Simulation summary

Within LAK on r2SCAN geometries, an O atom (bonded to 1 In and 3 Zn; 2.77 Å from the defect) at an O vacancy holding two H (charge 0; as two H on metals; the missing O was bonded to 2 In and 2 Zn; nearest metals In at 2.1 Å, Zn at 2.2 Å, Zn at 2.4 Å, In at 2.8 Å and Zn at 3.0 Å) in amorphous In-Zn oxide (In:Zn = 1:2) (remark: such values missed their lab check; a learned potential made the glass; includes a lasting rearrangement of the glass) is found to have a ¹⁷O C_Q of -1.19 MHz. An O atom (bonded to 2 Ga and 1 Zn at 1.84 to 2.02 Å) in amorphous Ga-Zn oxide (Ga:Zn = 5:1) (defect-free, quenched sample 6) was studied in r2SCAN with semicore states (remark: such values missed their lab check; a learned potential made the glass), where its ¹⁷O C_Q equals 5.46 MHz.